Compound & System & Functional & Remark & Result \\
\hline
amorphous Ta2O5 with 4.7 OH per nm² & H2 adsorbed on a full inhibitor layer of trimethoxy(propyl)silane (bound by Si(nPr)(OMe)3 + H* → SiC5H13O2* + CH4O; 1.6 per nm²), 1.27 nm² cell & rev-vdW-DF2//r²SCAN+rVV10 & r2SCAN+rVV10 missed its lab check on layers' densities and losses; one patch of a glass that a learned potential made; the slab has a lower form & E_ads of the molecule (negative = bound) -0.07 eV \\
the gas-phase dissociative electron attachment e⁻ + Te(iPr)F → TeF⁻ + iPr & - & r²SCAN-D4//ωB97X-D3(BJ) & not checked against measurements & thermochemical onset at 0 K -0.11 eV \\